DFT results

RuBC (P-6m2) by DFT-PBE (remark: not the ground state) => magnetic moment 0.31 μB per atom
cubic Pd3Co (Pm-3m) by PW91 => magnetic moment 0.78 μB per atom; vs experiment: Pd3Co (phase not stated): saturation moment per atom 0.84 μB